1. NiAs-type CuSn, (101̄0) slab, 14.3 Å film: DFT (PBEsol) nearest-neighbor distance averaged over all atoms 2.567 Å, distance between the top and bottom atomic planes of the slab 12.69 Å, shortest interatomic contact 2.473 Å
2. TaWSi₄ (tantalum tungsten silicide) [Cmmm], (010) slab, 12.0 Å film: DFT (PBEsol) nearest-neighbor distance averaged over all atoms 2.565 Å, distance between the top and bottom atomic planes of the slab 10.38 Å, shortest interatomic contact 2.541 Å
3. WMoSi₄ (tungsten molybdenum silicide) [C2/m], (100) slab, 7.8 Å film: DFT (PBEsol) nearest-neighbor distance averaged over all atoms 2.536 Å, distance between the top and bottom atomic planes of the slab 6.316 Å, shortest interatomic contact 2.526 Å
4. MoCrC₂ (molybdenum chromium carbide) [P3̄m1], (101̄0) slab, 7.3 Å film: DFT (PBEsol) (remark: doubtful) nearest-neighbor distance averaged over all atoms 2.010 Å, distance between the top and bottom atomic planes of the slab 5.923 Å, shortest interatomic contact 1.935 Å
5. hcp elemental iron, (0001) slab, 9.6 Å film: DFT (PBEsol) (remark: doubtful) nearest-neighbor distance averaged over all atoms 2.338 Å, distance between the top and bottom atomic planes of the slab 7.580 Å, shortest interatomic contact 2.325 Å
6. NiAs-type nickel bismuthide [P6₃/mmc], (112̄0) slab, 8.2 Å film: r2SCAN meta-GGA nearest-neighbor distance averaged over all atoms 2.599 Å, distance between the top and bottom atomic planes of the slab 6.247 Å, shortest interatomic contact 2.567 Å
7. tetragonal Cu₃Ba₂YO₆, (101) slab, 3.7 Å film: DFT (PBE) nearest-neighbor distance averaged over all atoms 2.019 Å, distance between the top and bottom atomic planes of the slab 2.476 Å, shortest interatomic contact 1.757 Å
8. In2GaP3 [P3m1], (11-20) surface, 6.1 Å film: DFT (PBEsol) nearest-neighbor distance averaged over all atoms 2.431 Å, distance between the top and bottom atomic planes of the slab 4.654 Å, shortest interatomic contact 2.315 Å
9. PdNiSi₂ (palladium nickel silicide) [Pmc2₁], (010) slab, 11.7 Å film: DFT (PBEsol) nearest-neighbor distance averaged over all atoms 2.326 Å, distance between the top and bottom atomic planes of the slab 10.52 Å, shortest interatomic contact 2.285 Å
10. Cd2NF [R-3m], (11-20) surface, 5.2 Å film: DFT (PBEsol) nearest-neighbor distance averaged over all atoms 2.236 Å, distance between the top and bottom atomic planes of the slab 3.341 Å, shortest interatomic contact 2.148 Å
11. monoclinic ZrO2 [P21/c], (010) surface, 7.9 Å film: DFT (PBE) nearest-neighbor distance averaged over all atoms 2.021 Å, distance between the top and bottom atomic planes of the slab 6.821 Å, shortest interatomic contact 1.924 Å
12. intermetallic Nb₂WMo₂ [C2/m], (110) slab, 12.7 Å film: DFT (PBEsol) nearest-neighbor distance averaged over all atoms 2.651 Å, distance between the top and bottom atomic planes of the slab 11.45 Å, shortest interatomic contact 2.527 Å
13. β-HfNBr [R-3m], sheet, 1 layer: PBE+D3(BJ) nearest-neighbor distance averaged over all atoms 2.372 Å, out-of-plane distance between the outermost atoms 6.548 Å, lattice parameter a 3.600 Å
14. TaCo2Ag [Fm-3m], (110) surface, 8.5 Å film: DFT (PBE) nearest-neighbor distance averaged over all atoms 2.496 Å, distance between the top and bottom atomic planes of the slab 7.482 Å, shortest interatomic contact 2.421 Å
15. HfWO₄ (hafnium tungsten oxide) [P2₁/c], (001) slab, 7.7 Å film: DFT-LDA nearest-neighbor distance averaged over all atoms 1.910 Å, distance between the top and bottom atomic planes of the slab 6.808 Å, shortest interatomic contact 1.784 Å
16. intermetallic Li₂AuSn [F4̄3m], (110) slab, 4.6 Å film: DFT (PBEsol) nearest-neighbor distance averaged over all atoms 2.685 Å, distance between the top and bottom atomic planes of the slab 2.706 Å, shortest interatomic contact 2.654 Å